Computed values

With r2SCAN on r2SCAN+rVV10 geometries, we obtain for a substrate-free HfO2 film 8 cation layers thick, cut parallel to the (110) plane of the cubic Fm-3m crystal (with 2 H2O taken up on each face per 36 Å² cell) (remark: the same calculation in r2SCAN+rVV10 missed its lab check; the film left that phase as it relaxed, and what it became depends on the search; rough, as the bare film leaves this phase) an adsorption energy per H2O relative to the bare film (negative if favorable) of -1.991 eV.

Calculations on a free-standing (011) slab of polar orthorhombic (Pca21) ZrO2 with 8 cation layers (polar axis c, with 1 × (O replaced by NH) on each face per 38 Å² cell, faces named by its polarization as cut) with LDA on r2SCAN+rVV10 geometries (remark: not checked against measurements; the film left that phase as it relaxed, and what it became depends on the search; rough, as the bare film leaves this phase) yield an E(products) − E(reactants) per O replaced by NH when the bare slab reacts with NH3 and liberates H2O of 1.131 eV.

With r2SCAN on r2SCAN+rVV10 geometries, we obtain for a free-standing (112) film of 8 cation layers cut from tetragonal (P42/nmc) Hf0.5Zr0.5O2 (indexed on a 3.6 × 3.6 × 5.2 Å cell, Hf and Zr in alternate planes, with 2 × (O replaced by 2 F) on each face per 37 Å² cell) (remark: not checked against measurements; rough, as the bare film leaves this phase) a reaction energy relative to the bare film per O replaced by 2 F, consuming HF and releasing H2O (negative if favorable) of -2.532 eV.

Calculations on a free-standing (0001) film of 2 cation layers cut from wurtzite (P63mc) AlN (2×2 cell, with 1 × (N³⁻ added on the positive face and N³⁻ taken off on the negative face) per 33 Å² cell, faces named by its polarization as cut) with PBEsol on r2SCAN+rVV10 geometries (remark: not checked against measurements; unsure, as the film's gap is nearly or fully closed in r2SCAN+rVV10; the film left that phase as it relaxed, and what it became depends on the search; the phase may yet survive in DFT; rough, as the bare film leaves this phase) yield a reaction energy per pair of charges placed on the surfaces, relative to the clean slab (negative if favourable) of 6.855 eV.